Simulation summary

Formula	Symmetry	System	Functional	Remark	Result
Rh2Ni4In2BC	I4/mmm	-	optB88-vdW	-	density of states within about 0.2 eV of the Fermi level 0.701 states/eV per atom
SnSi3CGe3	Pm	-	SevenNet-0 (machine-learned potential)	-	volume 20.4 Å³ per atom
SiH3I	Cmc21	external pressure of 4 GPa	r²SCAN+D3(BJ)	-	lowest optical phonon at the zone centre (negative if imaginary) 12.47 cm⁻¹
rock-salt barium oxide	Fm-3m	(001) in-plane biaxial strain of +0.5%	rigid-ion Morse (force field)	-	lowest optical phonon at the zone centre (negative if imaginary) 263.2 cm⁻¹
Ge3Ga3Sb3Se2S	P31m	-	DFT-LDA	doubtful: it relaxed to a cell whose proportions differ from the given one's by over 8%	highest zone-centre vibration of the computed cell 291.2 cm⁻¹
Zn6SSe2Te3	Pm	-	GGA-PBEsol	-	elastic Debye temperature 253.6 K
TiAu2Al	Fm-3m	-	GGA-PBEsol	-	density 12.02 g/cm³; mean distance to the nearest neighbour 2.760 Å; lattice constant a 6.375 Å; mean distance from the Al site to its 8 nearest neighbours 2.760 Å
In2AlGaSe4	C2	-	vdW-DF2	-	lowest optical phonon at the zone centre (negative if imaginary) 16.06 cm⁻¹
Pb2ZnSeTe2	I-4m2	-	LAK	-	hole mass (harmonic mean over directions) 0.579 m_e
La6Tl3In	Pmm2	-	HSE	-	volume 33.3 Å³ per atom
Nb2Mo5W	I4/mmm	-	PET-MAD-S 1.6 (machine-learned potential)	-	transverse speed of sound in a polycrystal 2.811 km/s; elastic Debye temperature 368.5 K
BaTaO3	Cmmm	in the unit cell of SrTaO3	HSEsol	-	density of states within about 0.4 eV of the Fermi level 0.182 states/eV per atom